Calculated properties

Crystal, Symmetry, System, Method, Remark, Substitutional energy [eV]
Ba3SmInS6, "R-3c, rhombohedral", "substitutional mercury impurity at the indium site, 1 in 4", r2SCAN, doubtful: the cell isn't fully relaxed, 3.2
Mg6Pd2Zn, P-3m1, "Sn substituting for Mg (next to 3 Mg, 3 Pd and 1 Zn), 1 in 24", AM05, doubtful: it includes the strain energy of another functional's geometry, -0.3
In5AlAs2Sb4, P1, "Te substituting for Sb (site 2 of 4), 1 in 12", r²SCAN+rVV10+SOC, doubtful: it includes the strain energy of another functional's geometry, 0.0
Ti6PdAu, "Pm-3, cubic", "substitutional zinc impurity at the palladium site, 1 in 4", HSE06, -, 0.9
gallium(II) sulfide, "R-3m, rhombohedral", "substitutional iodine impurity at the sulfur site, 1 in 14", LDA, doubtful: it includes the strain energy of another functional's geometry, 1.9
clinopyroxene magnesium metagermanate, "C2/c, monoclinic", "substitutional scandium impurity at the magnesium site (site 2 of 2), 1 in 8", r²SCAN+rVV10, doubtful: it includes the strain energy of another functional's geometry, -0.2
Ti3TaN, "Pm-3m, cubic", "substitutional sulfur impurity at the nitrogen site, 1 in 8", r²SCAN-L, doubtful: it includes the strain energy of another functional's geometry, 2.1
chalcostibite copper antimony disulfide, "Pnma, orthorhombic", "substitutional silicon impurity at the sulfur site (3-fold site), 1 in 16", HSE06, doubtful, 2.9
AgCu19, "P-1, triclinic", "substitutional nickel impurity at the copper site (site 9 of 10), 1 in 38", PET-OMat-S (machine-learned potential), -, 0.0
Hg3ZnSTe3, R3m, "In substituting for Zn, 1 in 4", PBEsol+D3(BJ), doubtful: it includes the strain energy of another functional's geometry, 0.5
Ta3CN2, "P-6m2, hexagonal", "substitutional oxygen impurity at the nitrogen site (site 1 of 2), 1 in 16", PBEsol, -, -1.4
TiSnSe4, "P-3m1, trigonal", "substitutional tantalum impurity at the titanium site, 1 in 6", LDA, doubtful: it includes the strain energy of another functional's geometry, 1.0
silicon diselenide, "P2_1/c, monoclinic", "substitutional rhodium impurity at the silicon site (site 2 of 2), 1 in 8", MACE-MPA-0+D3(BJ) (machine-learned potential), -, 1.5
Ca5Sb3, "P6_3/mcm, hexagonal", "substitutional bismuth impurity at the antimony site, 1 in 12", HSE06, -, 0.4
Sc4AsSe3, "I4/mmm, tetragonal", "substitutional silicon impurity at the arsenic site, 1 in 4", HSE06, doubtful: it includes the strain energy of another functional's geometry, 1.2
SrPd3CuB, "P6/mmm, hexagonal", "substitutional silver impurity at the palladium site, 1 in 18", r2SCAN, -, 1.3